First-principles data

* hafnium germanate (HfGeO4) (space group Cmmm, orthorhombic), (100) face, 6.5 Å thick film: DFT-r2SCAN surface energy 0.92 J/m²
* TiNbO4 (space group Cmmm, orthorhombic), (100) face, 6.6 Å thick film: DFT-PBEsol (remark: doubtful: it includes the strain energy of another functional's geometry) surface energy 0.66 J/m²
* RbLiS (space group P4/nmm, tetragonal), (100) face, 6.5 Å thick film: PET-MAD-S 1.6 (machine-learned potential) surface energy 0.44 J/m²
* copper (Cu) (space group Fm-3m, cubic), (110) face, 11.3 Å thick film: DFT-PBE (remark: doubtful: it includes the strain energy of another functional's geometry) surface energy 1.71 J/m² [experimental value: Cu (Fm-3m): mean surface energy 1.7 J/m² (approximate, solid-vapour)]
* zinc-blende BP (space group F-43m), (110) surface, 4.8 Å film: PET-OMAD-S (machine-learned potential) surface energy 2.23 J/m²
* K3Cl2Br (space group Immm, orthorhombic), (001) face, 13.8 Å thick film: SevenNet-l3i5 (machine-learned potential) surface energy 0.26 J/m²
* In5P2AsSb2 (space group R3m, rhombohedral), (11-20) face, 8.7 Å thick film: PBEsol+D3(BJ) (remark: doubtful: it includes the strain energy of another functional's geometry) surface energy 0.70 J/m²
* LaNO4 (space group I41/amd, tetragonal), (110) face, 5.0 Å thick film: MACE-MPA-0 (machine-learned potential) surface energy 0.51 J/m²
* Zn5SSe2Te2 (space group R3m, rhombohedral), (11-20) face, 4.1 Å thick film: AM05 (remark: doubtful: it includes the strain energy of another functional's geometry) surface energy 0.27 J/m²
* clinopyroxene MgGeO3 (space group C2/c), (001) surface, 10.2 Å film: PET-MAD-S 1.6 (machine-learned potential) surface energy 1.26 J/m²
* Ca2InN (space group Cmcm, orthorhombic), (001) face, 12.5 Å thick film: DFT-r2SCAN surface energy 0.68 J/m²
* Bi3SbSe3Te3 (space group Cm), (010) surface, 4.2 Å film: PET-OMAD-S (machine-learned potential) surface energy 0.29 J/m²